First-principles data

LAK predicts that the (010) surface of GeSiO4 [Cmmm] (12.4 Å film) has an electron affinity of 5.24 eV.
PBE+D3(BJ) gives a two-dimensional (2D) nanosheet of ordered W0.5Mo0.5Se1.5Te0.5 [P2/m] (2 layers) an electron affinity of 4.03 eV.